Calculated properties

crystal  symmetry  theory  result
Na2TlCrF8  Cmmm  r²SCAN+U  occupation n_6s per Tl atom 0.7; VBM-referenced center of mass of the occupied Tl 6s partial DOS -6.68 eV; occupation n_6p per Tl atom 0.5; VBM-referenced center of mass of the occupied Tl 6p partial DOS -4.64 eV; occupation n_3d per Cr atom 3.8; VBM-referenced center of mass of the occupied Cr 3d partial DOS -2.12 eV
BaIn2Si2  Cmcm  r2SCAN  occupation n_5p per Ba atom 6.0; occupied Ba 5p band center relative to the Fermi level -14.53 eV; occupation n_5s per In atom 1.1; occupied In 5s band center relative to the Fermi level -6.23 eV; occupation n_5p per In atom 2.2; occupied In 5p band center relative to the Fermi level -3.52 eV
CaPdGa2Ge  Imm2  r2SCAN  occupation n_4s per Ge atom 1.3; occupied Ge 4s band center relative to the Fermi level -9.07 eV; occupation n_4p per Ge atom 3.2; occupied Ge 4p band center relative to the Fermi level -3.19 eV
TlHCl2  I4/mcm  r²SCAN+rVV10  occupation n_6s per Tl atom 1.9; VBM-referenced center of mass of the occupied Tl 6s partial DOS -3.20 eV; occupation n_6p per Tl atom 0.8; occupation n_1s per H atom 0.5; VBM-referenced center of mass of the occupied H 1s partial DOS -5.91 eV; occupation n_3p per Cl atom 5.4
In7Bi  Fm-3m  r2SCAN  occupation n_5s per In atom 1.4; occupied In 5s band center relative to the Fermi level -4.43 eV; occupation n_5p per In atom 1.6; occupied In 5p band center relative to the Fermi level -3.63 eV; occupation n_6s per Bi atom 1.8; occupied Bi 6s band center relative to the Fermi level -10.67 eV
Dy2Ni3Si5  Ibam  r2SCAN  occupation n_5d per Dy atom 2.5; occupied Dy 5d band center relative to the Fermi level -3.38 eV; occupation n_3d per Ni atom 8.9; occupied Ni 3d band center relative to the Fermi level -2.86 eV; occupation n_3p per Si atom 2.9; occupied Si 3p band center relative to the Fermi level -4.32 eV
tavorite-type NaFe(SO4)F  -  r²SCAN+U  occupation n_3d per Fe atom 6.2; VBM-referenced center of mass of the occupied Fe 3d partial DOS -3.15 eV; occupation n_3p per S atom 1.2; VBM-referenced center of mass of the occupied S 3p partial DOS -7.94 eV; occupation n_2p per O atom 5.0; VBM-referenced center of mass of the occupied O 2p partial DOS -4.65 eV
Ac3GeSe2  Immm  r²SCAN+rVV10  occupation n_6d per Ac atom 2.0; occupation n_5f per Ac atom 0.3; occupied Ac 5f band center relative to the Fermi level -3.07 eV; occupation n_4s per Ge atom 1.3; occupied Ge 4s band center relative to the Fermi level -7.76 eV; occupation n_4p per Ge atom 3.1